Crystal	Symmetry	Case	Method	Remark	Formation energy [eV per atom]
YCuZnAl<sub>2</sub>	#107	-	DFT (LDA)	doubtful: it includes the strain energy of another functional's geometry	-0.47
ScTiPbN	#164	P-3m1 ordering, 17% unlike pairs	r2SCAN+SOC	-	-1.19